Computed values

1. Sn substituting for Co at the Si-terminated CoSi2(111)/bilayer graphene coincidence interface, one solute per 1.10 nm² of interface, 3:7 surface-cell match, rotation angle 10.9°, graphene under 0.1% and 0.1% in-plane strain: RPBE+D4 (remark: not checked against measurements; an idealized interface, with no sites tried inside the graphene) segregation energy at the most stable site, relative to a substitutional site in bulk CoSi2 (negative = favorable segregation) -3.10 eV
2. Mn occupying an interfacial Si site in the coincidence-matched Si-terminated CoSi2(111)/N-terminated WC-type TaN(0001) heterostructure, most compressed Si site, solute density 1/0.86 nm⁻², coincidence cell 7:12, twist 10.9°, ε(TaN) = -2.2%, -2.2%: r²SCAN (remark: not checked against measurements; an idealized interface, with no sites tried inside the TaN; a lower structure may exist; the clean interface may be only metastable) solute segregation energy, referenced to a substitutional site in bulk CoSi2 (negative values favour segregation) -0.70 eV
3. P incorporated on the Si sublattice at the CoSi2/3C-SiC coincidence interface (both crystals (111)-oriented and Si-terminated), interfacial solute density of one atom per 1.10 nm², 9:13 surface cells in coincidence at 13.9°, SiC side strained by 1.5% and 1.5%: RPBE (remark: not checked against measurements; an idealized interface, with no sites tried inside the SiC) segregation energy at the most stable site, relative to a substitutional site in bulk CoSi2 (negative = favorable segregation) -0.62 eV
4. Cl substituting for Si at the Σ9 (221)[1-10] symmetric tilt grain boundary in fluorite CoSi2, Si substitutional site, 2.0 Å off the boundary plane, 1 solute/1.27 nm²: r²SCAN (remark: not checked against measurements) solute segregation energy, referenced to a substitutional site in bulk CoSi2 (negative values favour segregation) -0.83 eV